Calculated properties

Task: estimate the r²SCAN+rVV10 result for P-6m2 TaN (10-10) grown on P-3m1 CaMg2Bi2 (0001), fit 2.
Answer: shortest interatomic distance across the interface 2.15 Å and interface dipole 1.48 eV

Task: estimate the r²SCAN+rVV10 result for I4/mcm Mo5Ge3 (101) grown on P4/ncc Sr3SiO5 (110).
Answer: shortest interatomic distance across the interface 1.82 Å and interface dipole 2.91 eV

Q: What does r²SCAN+rVV10 give for Fm-3m VN(100) on Fm-3m Cs2ZrCl6(100)?
A: The shortest interatomic distance across the interface is 3.13 Å and the interface dipole is 0.578 eV.

Task: estimate the r²SCAN+rVV10 result for Pnma TiSi (110) grown on I4/mcm Ba3SiO5 (112).
Answer: shortest interatomic distance across the interface 1.88 Å and interface dipole 3.13 eV